HSE06 hybrid DFT run on CaAl2P2 (R-3m) finished: calculated smallest direct gap = 2.35 eV
HSE06 hybrid DFT run on Ag1 Bi1 Cl6 K2 (R3, No. 146) finished: calculated smallest direct gap = 4.09 eV